Formula	System	Method	Remark	Result
polar o-Hf0.5Zr0.5O2 with 3.12% of the cations replaced by Mg and 1.56% of the O sites left vacant as compensation	biaxially strained (0%) (001) film, one Zr16Hf15MgO63 special quasi-random supercell, monodomain state, direction 1 the long axis and direction 3 the polar axis, with P measured from fluorite	r²SCAN+rVV10	not checked against measurements	piezoelectric constant e33 -1.34 C/m²; piezoelectric constant e31 -1.40 C/m²; piezoelectric constant e32 -1.58 C/m²; piezoelectric constant e15 -0.22 C/m²; piezoelectric constant e24 0.67 C/m²
Pca2₁ HfO2 with La on 6.25% and Mo on 3.12% of the cation sites	no applied stress, random alloy modelled by one Hf29La2MoO64 SQS, single-domain, axis convention: 1 the longest axis, 3 parallel to P on the fluorite-referenced branch	PBEsol	not checked against measurements	piezoelectric constant e33 -1.60 C/m²; piezoelectric constant e31 -2.13 C/m²; piezoelectric constant e32 -1.58 C/m²; piezoelectric constant e15 -0.27 C/m²; piezoelectric constant e24 0.68 C/m²
wurtzite Ga0.75Sc0.25N with 4.17% B on the cation sublattice	unstressed single-domain crystal, disorder represented by a single Ga34Sc12B2N48 quasirandom cell	r²SCAN	not checked against measurements	piezoelectric constant e33 1.36 C/m²; piezoelectric constant e31 -0.46 C/m²; piezoelectric constant e15 -0.21 C/m²; piezoelectric constant e31,f of a clamped film -1.07 C/m²
wurtzite Al0.67Sc0.33N with 16.7% La on the cation sublattice	(0001) film, +1% epitaxial strain, one Al24Sc16La8N48 SQS supercell, single-domain state	r²SCAN+rVV10	not checked against measurements	piezoelectric constant e33 2.28 C/m²; piezoelectric constant e31 -0.67 C/m²; piezoelectric constant e15 -0.43 C/m²; piezoelectric constant e31,f of a clamped film -2.04 C/m²
wurtzite AlN with B on 4.17% of the cation sites	(0001) film at -3% biaxial strain, one quasi-random Al46B2N48 cell, single domain	r²SCAN+rVV10	not checked against measurements	piezoelectric constant e33 0.93 C/m²; piezoelectric constant e31 -0.75 C/m²; piezoelectric constant e15 -0.51 C/m²; piezoelectric constant e31,f of a clamped film -0.97 C/m²
Pca2₁ Hf0.5Zr0.5O2 with Ge on 3.12% and Ti on 3.12% of the cation sites	no applied stress, random alloy modelled by one Hf15Zr15GeTiO64 SQS, single-domain, axis convention: 1 the longest axis, 3 parallel to P on the fluorite-referenced branch	LDA	not checked against measurements	piezoelectric constant e33 -1.78 C/m²; piezoelectric constant e31 -1.81 C/m²; piezoelectric constant e32 -1.76 C/m²; piezoelectric constant e15 -0.31 C/m²; piezoelectric constant e24 0.87 C/m²
wurtzite AlN with 33.3% Lu on the cation sublattice	(0001) film, 0% epitaxial strain, one Al32Lu16N48 SQS supercell, single-domain state	PBEsol	not checked against measurements	piezoelectric constant e33 2.25 C/m²; piezoelectric constant e31 -0.74 C/m²; piezoelectric constant e15 -0.31 C/m²; piezoelectric constant e31,f of a clamped film -2.10 C/m²
(Na, Sc)-codoped w-ZnO with Na on 4.17% and Sc on 4.17% of cation sites	unstressed single-domain crystal, disorder represented by a single Zn44Na2Sc2O48 quasirandom cell	LDA	not checked against measurements	piezoelectric constant e33 1.40 C/m²; piezoelectric constant e31 -0.66 C/m²; piezoelectric constant e15 -0.50 C/m²; piezoelectric constant e31,f of a clamped film -1.45 C/m²
wurtzite Al0.75Sc0.25N with Gd on 4.17% of the cation sites	stress-free, one quasi-random Al34Sc12Gd2N48 cell, single domain	HSE06	not checked against measurements	piezoelectric constant e33 2.21 C/m²; piezoelectric constant e31 -0.70 C/m²; piezoelectric constant e15 -0.29 C/m²; piezoelectric constant e31,f of a clamped film -1.87 C/m²
wurtzite Al0.75Sc0.25N with 4.17% B on the cation sublattice	unstressed single-domain crystal, disorder represented by a single Al34Sc12B2N48 quasirandom cell	PBEsol	not checked against measurements	piezoelectric constant e33 2.39 C/m²; piezoelectric constant e31 -0.72 C/m²; piezoelectric constant e15 -0.24 C/m²; piezoelectric constant e31,f of a clamped film -2.11 C/m²
wurtzite Ga0.75Sc0.25N with 33.3% Al on the cation sublattice	unstressed single-domain crystal, disorder represented by a single Ga20Al16Sc12N48 quasirandom cell	r²SCAN+rVV10	not checked against measurements	piezoelectric constant e33 1.83 C/m²; piezoelectric constant e31 -0.60 C/m²; piezoelectric constant e15 -0.28 C/m²; piezoelectric constant e31,f of a clamped film -1.47 C/m²
polar orthorhombic (Pca21) ZrO2 with S on 3.12% of the anion sites	fully relaxed Zr32O62S2 supercell, single-domain, x_1 along the long axis and x_3 along P, with P referenced to fluorite	r²SCAN	not checked against measurements	piezoelectric constant e33 -1.56 C/m²; piezoelectric constant e31 -1.75 C/m²; piezoelectric constant e32 -1.97 C/m²; piezoelectric constant e15 -0.28 C/m²; piezoelectric constant e24 0.73 C/m²
polar orthorhombic (Pca2_1) HfO2, Al on 6.25% of cation sites, Si on 3.12% of cation sites, compensating O vacancies on 1.56% of O sites	no applied stress, random alloy modelled by one Hf29Al2SiO63 SQS, single-domain, axis convention: 1 the longest axis, 3 parallel to P on the fluorite-referenced branch	LDA	not checked against measurements	piezoelectric constant e33 -1.36 C/m²; piezoelectric constant e31 -1.24 C/m²; piezoelectric constant e32 -1.58 C/m²; piezoelectric constant e15 -0.31 C/m²; piezoelectric constant e24 0.95 C/m²
polar orthorhombic (Pca21) HfO2 with Ti on 6.25% of the cation sites	(001) film at -1% biaxial strain, one quasi-random Hf30Ti2O64 cell, single domain, axis 1 the long one and 3 along the polarization as counted from fluorite	PBEsol	not checked against measurements	piezoelectric constant e33 -1.07 C/m²; piezoelectric constant e31 -1.47 C/m²; piezoelectric constant e32 -1.55 C/m²; piezoelectric constant e15 -0.20 C/m²; piezoelectric constant e24 0.81 C/m²
Pca2₁ Hf0.5Zr0.5O2 with Y on 6.25% and Ta on 6.25% of the cation sites	no applied stress, random alloy modelled by one Hf14Zr14Y2Ta2O64 SQS, single-domain, axis convention: 1 the longest axis, 3 parallel to P on the fluorite-referenced branch	PBEsol	not checked against measurements	piezoelectric constant e33 -1.45 C/m²; piezoelectric constant e31 -1.61 C/m²; piezoelectric constant e32 -1.55 C/m²; piezoelectric constant e15 -0.24 C/m²; piezoelectric constant e24 0.74 C/m²
ferroelectric HfO2 (space group Pca2_1) doped with yttrium at 12.5% of the cation sites in clusters of neighboring atoms and compensated by vacancies at 3.12% of the oxygen sites	fully relaxed Hf28Y4O62 supercell, single-domain, x_1 along the long axis and x_3 along P, with P referenced to fluorite	LDA	not checked against measurements; functionals disagree widely	piezoelectric constant e33 -0.30 C/m²
wurtzite Al0.75Sc0.25N with Hf on 8.33% of the cation sites and C on 8.33% of the anion sites	stress-free, one quasi-random Al32Sc12Hf4C4N44 cell, single domain	r²SCAN	not checked against measurements	piezoelectric constant e33 2.50 C/m²; piezoelectric constant e31 -0.72 C/m²; piezoelectric constant e15 -0.21 C/m²; piezoelectric constant e31,f of a clamped film -2.11 C/m²
(Mg, Ta)-codoped w-GaN with Mg on 4.17% and Ta on 2.08% of cation sites	unstressed single-domain crystal, disorder represented by a single Ga45Mg2TaN48 quasirandom cell	r²SCAN+rVV10	not checked against measurements	piezoelectric constant e33 0.86 C/m²; piezoelectric constant e31 -0.44 C/m²; piezoelectric constant e15 -0.30 C/m²; piezoelectric constant e31,f of a clamped film -0.67 C/m²
polar orthorhombic (Pca21) ZrO2 with S on 6.25% of the anion sites	fully relaxed Zr32O60S4 supercell, single-domain, x_1 along the long axis and x_3 along P, with P referenced to fluorite	LDA	not checked against measurements	piezoelectric constant e33 -2.04 C/m²; piezoelectric constant e31 -0.83 C/m²; piezoelectric constant e32 -2.22 C/m²; piezoelectric constant e15 -0.26 C/m²; piezoelectric constant e24 0.53 C/m²
polar orthorhombic (Pca2_1) ZrO2, Ge on 3.12% of cation sites, uncompensated O vacancies on 1.56% of O sites	no applied stress, random alloy modelled by one Zr31GeO63 SQS, single-domain, axis convention: 1 the longest axis, 3 parallel to P on the fluorite-referenced branch	LDA	not checked against measurements	piezoelectric constant e33 -1.80 C/m²; piezoelectric constant e31 -1.18 C/m²; piezoelectric constant e32 -1.78 C/m²; piezoelectric constant e15 -0.36 C/m²; piezoelectric constant e24 0.76 C/m²
polar orthorhombic ZrO2 (space group Pca2_1) with compensating V_O on 3.12% of O sites and Sr on 6.25% of cation sites, the dopants filling adjacent cation planes normal to the b axis in turn	fully relaxed Zr30Sr2O62 supercell, single-domain, x_1 along the long axis and x_3 along P, with P referenced to fluorite	r²SCAN+rVV10	not checked against measurements	piezoelectric constant e33 -1.18 C/m²; piezoelectric constant e31 -1.39 C/m²; piezoelectric constant e32 -1.57 C/m²; piezoelectric constant e15 -0.40 C/m²; piezoelectric constant e24 0.55 C/m²
wurtzite AlN with Sc on 50% of the cation sites, with the dopants filling whole columns along c	stress-free, Al24Sc24N48 cell, single domain	r²SCAN+rVV10	functionals disagree widely	piezoelectric constant e33 3.54 C/m²
polar o-HfO2 with 3.12% of the cations replaced by Mg and 1.56% of the O sites left vacant as compensation	biaxially strained (+3%) (001) film, one Hf31MgO63 special quasi-random supercell, monodomain state, direction 1 the long axis and direction 3 the polar axis, with P measured from fluorite	r²SCAN+rVV10	not checked against measurements	piezoelectric constant e33 -2.37 C/m²; piezoelectric constant e31 -3.96 C/m²; piezoelectric constant e32 -2.18 C/m²; piezoelectric constant e15 -0.78 C/m²; piezoelectric constant e24 0.26 C/m²
polar o-Hf0.75Zr0.25O2 with 6.25% of the cations replaced by Ga and 1.56% of the O sites left vacant as compensation	no applied stress, random alloy modelled by one Hf23Zr7Ga2O63 SQS, single-domain, axis convention: 1 the longest axis, 3 parallel to P on the fluorite-referenced branch	LDA	not checked against measurements	piezoelectric constant e33 -1.30 C/m²; piezoelectric constant e31 -1.12 C/m²; piezoelectric constant e32 -1.42 C/m²; piezoelectric constant e15 -0.19 C/m²; piezoelectric constant e24 0.88 C/m²
GaN (wurtzite), Ge content 12.5% of cation sites, compensating cation vacancies 4.17% of cation sites	unstressed single-domain crystal, disorder represented by a single Ga40Ge6N48 quasirandom cell	r²SCAN	not checked against measurements	piezoelectric constant e33 0.74 C/m²; piezoelectric constant e31 -0.36 C/m²; piezoelectric constant e15 -0.28 C/m²; piezoelectric constant e31,f of a clamped film -0.53 C/m²
wurtzite AlN with 16.7% Y on the cation sublattice	(0001) film, +1% epitaxial strain, one Al40Y8N48 SQS supercell, single-domain state	LDA	not checked against measurements	piezoelectric constant e33 2.19 C/m²; piezoelectric constant e31 -0.75 C/m²; piezoelectric constant e15 -0.35 C/m²; piezoelectric constant e31,f of a clamped film -1.77 C/m²
(Zn, Nb)-codoped w-GaN with Zn on 33.3% and Nb on 16.7% of cation sites	unstressed single-domain crystal, disorder represented by a single Ga24Zn16Nb8N48 quasirandom cell	r²SCAN	not checked against measurements	piezoelectric constant e33 1.29 C/m²; piezoelectric constant e31 -0.38 C/m²; piezoelectric constant e15 -0.14 C/m²; piezoelectric constant e31,f of a clamped film -0.89 C/m²
wurtzite ZnO with 16.7% Mg on the cation sublattice	(0001) film, +1% epitaxial strain, one Zn40Mg8O48 SQS supercell, single-domain state	r²SCAN+rVV10	not checked against measurements	piezoelectric constant e33 1.54 C/m²; piezoelectric constant e31 -0.60 C/m²; piezoelectric constant e15 -0.46 C/m²; piezoelectric constant e31,f of a clamped film -1.51 C/m²
(Mg, Zr)-codoped w-AlN with Mg on 25% and Zr on 25% of cation sites	unstressed single-domain crystal, disorder represented by a single Al24Mg12Zr12N48 quasirandom cell	r²SCAN	not checked against measurements	piezoelectric constant e33 3.10 C/m²; piezoelectric constant e31 -0.69 C/m²; piezoelectric constant e15 -0.25 C/m²; piezoelectric constant e31,f of a clamped film -2.99 C/m²
polar o-Hf0.5Zr0.5O2 with 6.25% of the cations replaced by Ca and 3.12% of the O sites left vacant as compensation	biaxially strained (0%) (001) film, one Hf15Zr15Ca2O62 special quasi-random supercell, monodomain state, direction 1 the long axis and direction 3 the polar axis, with P measured from fluorite	r²SCAN	not checked against measurements	piezoelectric constant e33 -1.02 C/m²; piezoelectric constant e31 -1.16 C/m²; piezoelectric constant e32 -1.52 C/m²; piezoelectric constant e15 -0.21 C/m²; piezoelectric constant e24 0.58 C/m²
polar orthorhombic (Pca21) ZrO2 with Sn on 18.8% of the cation sites	stress-free, one quasi-random Zr26Sn6O64 cell, single domain, axis 1 the long one and 3 along the polarization as counted from fluorite	PBEsol	not checked against measurements	piezoelectric constant e33 -2.65 C/m²; piezoelectric constant e31 -3.69 C/m²; piezoelectric constant e32 -2.44 C/m²; piezoelectric constant e15 -0.54 C/m²; piezoelectric constant e24 0.41 C/m²
polar o-ZrO2 with 6.25% of the cations replaced by Gd and 1.56% of the O sites left vacant as compensation	no applied stress, random alloy modelled by one Zr30Gd2O63 SQS, single-domain, axis convention: 1 the longest axis, 3 parallel to P on the fluorite-referenced branch	r²SCAN	not checked against measurements	piezoelectric constant e33 -1.01 C/m²; piezoelectric constant e31 -1.07 C/m²; piezoelectric constant e32 -1.62 C/m²; piezoelectric constant e15 -0.09 C/m²; piezoelectric constant e24 0.84 C/m²